{"compound": "elemental ruthenium", "space_group": "P6_3/mmc, no. 194", "system": "tungsten as a solute on the (0001) face, unreconstructed vicinal (01-19) surface with alternating A and B steps, mean terrace width 10.5 Å, W adatom attached to the close-packed B step (triangular microfacet), one W per 8.1 Å of step length", "method": "GGA-PBEsol", "z − z(unrelaxed step edge) [Å]": -0.28, "lateral distance from the unrelaxed step edge (positive towards the lower terrace) [Å]": 2.24, "shortest tungsten-ruthenium distance [Å]": 2.42}